- OH-terminated α-cristobalite SiO2(101) with 4.9 single Si-OH groups per nm², band of the Si-O stretch of OH bonded to Si (the lower in wavenumber of 2 such; 2 modes per cell) at the reacting site after the step O-Ru(C5H5)* + HCOOH → O-Ru(O2CH)* + CpH (earlier: RuCp2 binds at O-H and loses Cp as CpH), lateral cell size 1.6 nm²: rev-vdW-DF2 (remark: such values missed their lab check in r2SCAN+rVV10; the product may have lower forms) intensity-weighted ⟨ν̃_harm⟩ 887 cm⁻¹
- ferroelectric orthorhombic hafnium oxide, complex formed by a substitutional Sc impurity at the Hf site and interstitial H, charge 0, C1 symmetry, local vibrational mode: the 2nd highest of 3, a bend or wag of H across its bond to O: PBEsol at r2SCAN's lattice harmonic vibrational frequency 858 cm⁻¹
- β-Si3N4(0001) covered with OH (6.0 nm⁻²) and NH (6.0 nm⁻²), band of the N-H stretch of weakly hydrogen-bonded NH bonded to two Si (one mode per cell) at the reacting site after the step O-H* + SiMe3(NMe2) → O-SiMe3* + HNMe2, lateral cell size 1.5 nm²: rev-vdW-DF2 (remark: such values missed their lab check in r2SCAN+rVV10; the product may have lower forms) harmonic frequency 3431 cm⁻¹